First-principles data

Within r²SCAN+rVV10, Rb5GeP3 [Pnma] is found to have a bulk modulus of 20 GPa.
BaNdZn3GaO7 [P63mc] was studied in DFT (r2SCAN), where its bulk modulus equals 123 GPa.
Ti3VN4 [Cmmm] was studied in DFT (r2SCAN), where its bulk modulus equals 283 GPa.
FeP3O9 [Cc] was studied in r²SCAN+U, where its bulk modulus equals 57 GPa.
GeB4O7 [Pmn21] was studied in DFT (r2SCAN), where its bulk modulus equals 139 GPa.
Within DFT (r2SCAN), La5Mg4In [P4/mmm] is found to have a bulk modulus of 35 GPa.
Rh4Zn3Ge [P4/mmm] was studied in DFT (r2SCAN), where its bulk modulus equals 205 GPa.
Within DFT (r2SCAN), Ta3Be2 [P4/mbm] is found to have a bulk modulus of 195 GPa.